Computed values

W2MoGe2Si4 (No. 8), Al_Ge center (next to 1 Mo, 5 Si and 4 W), 1 in 6 by WC (remark: doubtful: it includes the strain energy of another functional's geometry) → substitutional energy -0.6 eV
CuS2 (Pa-3), P substituting for S, 1 in 16 by PBEsol → substitutional energy 0.3 eV
GeSiO4 (P21212), Al substituting for Ge, 1 in 4 by MACE-MPA-0 (machine-learned potential) → substitutional energy -2.6 eV
Ta2O5 (Cmmm), Ti substituting for Ta, under +0.8% of biaxial strain in the (001) plane, 1 in 12 by optB88-vdW (remark: doubtful: it includes the strain energy of another functional's geometry) → substitutional energy 1.8 eV
Pt4NiSi5 (No. 156), Pd_Pt center (site 2 of 4), 1 in 12 by PBE → substitutional energy 0.5 eV
ordered Cd0.5Zn0.5S (No. 156), Br_S center (next to 1 Cd and 3 Zn), 1 in 18 by PBEsol → substitutional energy 1.3 eV
rutile germanium oxide, Al_Ge center, 1 in 8 by PBEsol (remark: doubtful: it includes the strain energy of another functional's geometry) → substitutional energy -2.3 eV
wurtzite cadmium(II) sulfide (No. 186), Li_Cd center, 1 in 18 by PET-OMat-S (machine-learned potential) → substitutional energy -0.5 eV
nickel gallium sulfide, Sn_Ga center in a sheet, 1 in 8 by PET-OMat-S (machine-learned potential) (remark: not the ground state) → substitutional energy 1.6 eV
TlInP2 (No. 8), Ge_In center, under -2% of biaxial strain in the (11-20) plane ({110} on the underlying cubic axes), 1 in 9 by PBE → substitutional energy 0.9 eV
SrPd2Ge2 (I4/mmm), Au substituting for Pd, 1 in 10 by r²SCAN → substitutional energy 0.6 eV
Sc2Al (No. 194), Ga_Al center, 1 in 12 by PBEsol → substitutional energy -0.5 eV
ordered Sn0.25Ge1.75C (No. 8), P_Ge center (site 1 of 7), 1 in 21 by PET-MAD-S 1.6 (machine-learned potential) → substitutional energy 0.8 eV
Ti6CN5 (No. 2), P_N center (site 1 of 3), 1 in 10 by PBEsol → substitutional energy 4.0 eV
Pb2Ti2P3F3 (No. 10), C_P center (site 1 of 2), 1 in 9 by LDA → substitutional energy 2.3 eV
YTaC2 (No. 166), Nb_Ta center, 1 in 7 by r²SCAN → substitutional energy 0.3 eV
LaPd2In (No. 194), Sn_In center, 1 in 8 by PBEsol → substitutional energy -0.3 eV
titanium(IV) sulfide (No. 164), P_S center, 1 in 18 by PBE+D3(BJ) → substitutional energy 2.0 eV
TaNbO5 (P2/m), V substituting for Ta, 1 in 4 by PBEsol → substitutional energy 2.5 eV
ordered Ga0.75Al0.25N (No. 156), O_N center (site 3 of 4), 1 in 16 by LDA (remark: doubtful: it includes the strain energy of another functional's geometry) → substitutional energy -0.7 eV
Ge3Si (P63mc), Sb substituting for Si, 1 in 8 by MS2 (remark: doubtful: it includes the strain energy of another functional's geometry) → substitutional energy 0.8 eV
SnSi5C6 (No. 156), Al_Si center (site 5 of 5), 1 in 15 by RPBE (remark: doubtful: it includes the strain energy of another functional's geometry) → substitutional energy 0.8 eV
ScCu2GaO4 (No. 164), Hg_Ga center, 1 in 4 by r²SCAN → substitutional energy 4.8 eV
Co9S8 (I4/mmm), P substituting for S (5-fold site), 1 in 16 by LDA (remark: doubtful: it includes the strain energy of another functional's geometry) → substitutional energy 0.4 eV